Computed values

bare, unpassivated (10-10) AlN, surface Al atom (bonded to 4 N, and to Ga of the adsorbate; 1.0 Å below the adsorbate-free surface's top heavy atom) beside reacted GaMe3 (split into CH3Ga (on Al and N) and 2 × CH3 (on Al)), coverage 1.08 per nm² by HSE06 ΔSCF on r²SCAN+rVV10 geometries (remark: its lab check passed, but had no case like this; other products may be lower) => Al 2p3/2 binding energy shift relative to the substrate peak 0.04 eV
a-InGaZnO4 at a low density of 5.24 g/cm³, O atom (neighbours In at 2.10 Å (which has 4 O), In at 2.12 Å (5 O), In at 2.16 Å (5 O); 2.36 Å from the defect) at interstitial H (charge 0; as H on metal; nearest metals In at 2.3 Å, Ga at 3.1 Å, In at 3.1 Å, Zn at 3.2 Å and In at 3.2 Å) by LAK on r²SCAN geometries (remark: a learned potential made the glass; this form is never the stable one in HSE06) => isotropic ¹⁷O hyperfine constant a_iso -30.9 MHz, principal value of A(¹⁷O) with the smallest magnitude -17.5 MHz, intermediate-magnitude principal value of the ¹⁷O hyperfine tensor -17.8 MHz, ¹⁷O hyperfine coupling Azz (largest-magnitude principal value) -57.2 MHz
bare Mo(110) versus amorphous Si3N4 with 4.3 NH2 and 4.3 NH per nm², initial uptake of tetrakis(dimethylamido)molybdenum with no inhibitor, precursor at 10 Pa by transition-state theory on r²SCAN+rVV10 (no better than guessing on published processes) (remark: this method missed its lab check on sticking probabilities; first steps on ideal surfaces, not a film's selectivity; one patch of a glass that a learned potential made; the reference surface relaxed to a lower form; the slab has a lower form; this approach missed its lab check on selectivity; uptake on Mo(110) may be too high) => log10 of the ratio of the uptake rate on Mo(110) to that on Si3N4 at 150 °C 5.5, log10 of the ratio of the uptake rate on Mo(110) to that on Si3N4 at 250 °C 5.7, log10 of the ratio of the uptake rate on Mo(110) to that on Si3N4 at 350 °C 5.9
excess Ru atom in non-crystalline Ta2O5, charge +1, Fermi level at mid-gap, mean over cells' lowest sites by HSE06 on r²SCAN geometries (remark: not checked against measurements; a learned potential made the glass) => formation energy with μ_Ru set to the energy of an isolated Ru atom -3.94 eV
reaction Ti(N(CH3)2)2(NH2)* → Ti(HN(CH3)2)(N(CH3)2)(NH)* on N/Ti-terminated TiN(100) by harmonic transition-state theory on r²SCAN+rVV10//rev-vdW-DF2 (remark: the same calculation in rev-vdW-DF2 missed its lab check on barriers) => log₁₀ of the forward rate constant kf (s⁻¹) at 200 °C -1.0, log₁₀ of the forward rate constant kf (s⁻¹) at 300 °C 1.5, log₁₀ of the forward rate constant kf (s⁻¹) at 400 °C 3.3, log10 of the reverse rate coefficient in s⁻¹ at 300 °C 8.7
O vacancy near the interface between amorphous Al2O3 and bixbyite In2O3(001), Al2O3 on top, 5.2 Å into the amorphous Al2O3 from interface 1, total charge 0, reaction: the O vacancy + H2 → 2 H on its cations by DFT-r2SCAN (remark: one path at one site in one model; not checked against measurements) => ΔE‡ (forward) 0.80 eV, ETS − EFS 2.32 eV, reaction energy -1.52 eV
gas-phase reaction ZnCl(NHMe) → ZnCl + NHMe by a collision-limit estimate on PBE0-D3(BJ) (remark: not checked against measurements) => maximum possible log10 k∞ at 200 °C, k∞ in s⁻¹ -14.0, maximum possible log10 k∞ at 300 °C, k∞ in s⁻¹ -8.5, maximum possible log10 k∞ at 400 °C, k∞ in s⁻¹ -4.6
cubic Au (Fm-3m), slip by 1/2[1-10] on the (110) plane by PBEsol on r²SCAN geometries (remark: not checked against measurements) => γ_usf with in-plane atomic positions held fixed and relaxation along the plane normal 392 mJ/m²
bond scission of adsorbed Ru(OH) that gives RuO* and H* on ruthenium (10-11) by harmonic transition-state theory on optB88-vdW//rev-vdW-DF2 (remark: the same calculation in rev-vdW-DF2 missed its lab check on barriers; a much lower path may exist) => log₁₀ of the forward rate constant kf (s⁻¹) at 200 °C -1.0, log₁₀ of the forward rate constant kf (s⁻¹) at 300 °C 1.2, log₁₀ of the forward rate constant kf (s⁻¹) at 400 °C 2.8, log10 of the reverse rate constant in s⁻¹ at 300 °C, per site at unit coverages 1.6
amorphous In-Ga-Zn-O (In:Ga:Zn = 4:1:1), O atom (bonded to 1 In, 1 Ga and 1 Zn; 3.72 Å from the defect) at an O vacancy (charge +2; the missing O was bonded to 1 In, 1 Ga and 2 Zn; nearest metals In at 2.3 Å, Zn at 2.4 Å, Zn at 2.5 Å, Ga at 3.1 Å and Zn at 3.2 Å) by DFT-r2SCAN (remark: such values missed their lab check; a learned potential made the glass; includes a lasting rearrangement of the glass) => electric quadrupole coupling constant C_Q of the O-17 nucleus 5.26 MHz, EFG asymmetry parameter η 0.43
excess La atom in non-crystalline LaAlO3, mean over cells' lowest sites by PBEsol on r²SCAN geometries (remark: not checked against measurements; a learned potential made the glass; charge or spin leaves the guest in some cells) => (3+/2+) thermodynamic transition level above the valence band edge 2.94 eV
elementary step SiI3OH* + * → SiI3* + OH* on tetragonal MoSi2(112) with Si termination by rev-vdW-DF2 (remark: not checked against measurements) => energy change of the surface reaction, each species adsorbed on its own -1.27 eV
Mg segregant at the Ti-terminated Cu(111)/TiN(111) coincidence interface, one solute atom per 0.66 nm², matched at 4:3 surface cells, rotated by 30°, TiN strained by -2.4% and -2.4% by RPBE (remark: the same calculation in r2SCAN missed its lab check; an idealized interface, with no sites tried inside the TiN; the conductor would break within itself first) => ΔW_sep per solute atom (Rice-Wang), solute on the Cu fracture surface, negative for embrittlement -0.30 eV
fcc Ir(110) under a thin melt-quenched SiO2 layer, layer of 38 atoms per nm², mean of 2 samples, 125 Å² surface cell by DFT-r2SCAN (remark: a learned potential made the layer) => average Ir–O bond length between deposited atoms and the substrate 2.10 Å, average Ir–Si bond length between deposited atoms and the substrate 2.64 Å
Cu_Ta in a-TaB2, mean over sites by RPBE on r²SCAN geometries (remark: not checked against measurements; a learned potential made the glass) => energy of substitution with Cu and Ta chemical potentials taken from the bulk elements 1.96 eV
SiMe3Cl adsorbed on amorphous HfO2 with 6.7 F per nm², coverage 0.84 per nm², intact by r²SCAN+rVV10 (remark: not checked against measurements; one small patch, and a learned potential made the glass; the surface is metastable, as it has a lower form) => adsorption energy E_ads (negative = exothermic) -0.97 eV